First-principles data

## monoclinic nickel diphosphide(001) surface (space group C2/c, no. 15), d_slab = 12.1 Å
HSE06 results
remark: doubtful
calculated energy gap: 0.00 eV
lab value: bulk NiP2 (monoclinic, C2/c): band gap = 0.5 eV (polycrystal, thermal gap extrapolated to 0 K, resistivity vs temperature)

## Rh2Co7Ag3 (space group P3m1, no. 156)
PBEsol results
lattice parameter a: 2.628 angstrom
cell length c: 25.38 angstrom

## niobium phosphide(110) surface (space group I4_1md, no. 109), d_slab = 8.3 Å
SCAN results
valence band maximum below the vacuum level: 3.97 eV

## chromium tribromide, freestanding sheet
r2SCAN results
magnetization M: 0.75 Bohr magnetons per atom

## silicon nitride, (0001) surface slab, ≈7-Å-thick layer
LDA results
conduction band minimum below the vacuum level: 4.08 eV

## Nb3S3TeSe2, freestanding sheet
PBE results
calculated energy gap: 0.00 eV

## β-iron monoboride(010) surface, d_slab = 8.8 Å
RPBE results
calculated energy gap: 0.00 eV
lab value: bulk FeB (Pnma): band gap = 0 eV (a metal, no gap)

## zinc-blende gallium nitride (space group F-43m, no. 216), substitutional Eu impurity at the Ga site, site fraction 1/16
PBE results
maximum local spin moment: 6.054 μB